Simulation summary

At the DFT (r2SCAN) level, CaPd2Al10 (Cmcm) shows a spectral width of the indefinite-permittivity range of 0.00 eV and a mean ε2 over 800–2500 nm (interband only, no Drude term) of 70. At the DFT (r2SCAN) level, Ba3MgZn (Cmcm) shows an electronic density of states at the Fermi level N(EF) of 1.01 per eV per atom. At the DFT (r2SCAN) level, Mg2SbO2(AsO4) (Cmcm) shows a mean Bader charge on magnesium atoms of 1.77 e, a mean Bader charge on antimony atoms of 1.95 e, a mean Bader charge on arsenic atoms of 2.89 e and a mean Bader charge on oxygen atoms of -1.40 e. At the r2SCAN + SOC level, zinc indium telluride (P-42m) shows a r2SCAN Eg w/ SOC of 0.93 eV. Measurements on ZnIn2Te4 (phase not stated) find a band gap of 1.35 eV (300 K, indirect, unpolarized, reflection). According to r2SCAN+rVV10, TlScGeI6 (P312) has a ΔHf of -0.87 eV atom⁻¹. At the DFT (r2SCAN) level, Ti2Ta (P6/mmm) shows a cell volume per atom of 17.7 Å³/atom. According to DFT (r2SCAN), Ca2FeGe2 (C2/m) has a ρλ along the worst axis of 269 ×10⁻¹⁶ Ω m². According to DFT (r2SCAN), FrHg (Cmcm) has a cell volume per atom of 51.5 Å³/atom. At the r2SCAN shifted to the HSE06 gap level, HgZnS2 (I-42d) shows a theoretical absorption threshold measured from the band-gap energy of 0.06 eV, an E_onset (direct absorption, α = 10/μm) of 2.88 eV, a linear absorption coefficient (direct transitions, 589 nm) of 5.3 per μm and an ideal PCE at 0.5 μm absorber thickness (direct transitions only) of 28.1 %. At the DFT (r2SCAN) level, ScMg3Ag (Pnma) shows an electric field gradient (EFG) Vzz at scandium nuclei of 2.08 ×10²¹ V/m², a η of the EFG at Sc of 0.98, an abs(CQ) for Sc of 11.1 MHz, a frequency of the uppermost Sc NQR line of 2.13 MHz, an electric field gradient (EFG) Vzz at silver nuclei of 5.02 ×10²¹ V/m² and a η of the EFG at Ag of 0.50. According to r2SCAN+rVV10, SrSnP (P4/nmm) has a position of the reflectivity dip of 410 nm and a dip reflectance of 27 %. According to DFT (r2SCAN), ScTiZnGa (F-43m) has a Sc 3d electron count per atom (filled states) of 2.1, a mean energy of the filled scandium 3d states measured from the Fermi level of -2.06 eV, a Ti 3d electron count per atom (filled states) of 3.0, a mean energy of the filled titanium 3d states measured from the Fermi level of -1.57 eV, a Zn 3d electron count per atom (filled states) of 9.9 and a mean energy of the filled zinc 3d states measured from the Fermi level of -7.67 eV. At the DFT (r2SCAN) level, Li3Pa3USe8 (R-3m) shows a PDOS(EF) of protactinium 6d orbitals per eV per atom of Pa of 0.45, a PDOS(EF) of protactinium 5f orbitals per eV per atom of Pa of 1.06, a PDOS(EF) of uranium 6d orbitals per eV per atom of U of 0.27, a PDOS(EF) of uranium 5f orbitals per eV per atom of U of 0.20 and a PDOS(EF) of selenium 4p orbitals per eV per atom of Se of 0.051. According to DFT (r2SCAN), Co4Ni15Zn (P4/mmm) has a PDOS(EF) of cobalt 3d orbitals per eV per atom of Co of 1.33, a PDOS(EF) of nickel 3d orbitals per eV per atom of Ni of 0.73 and a PDOS(EF) of zinc 3d orbitals per eV per atom of Zn of 0.011. At the DFT (r2SCAN) level, Cs2CaPu3O12 (P-1) shows a cell volume per atom of 18.7 Å³/atom. According to DFT (r2SCAN), RhPt9Al2 (P4/mmm) has a ΔHf of -0.47 eV atom⁻¹.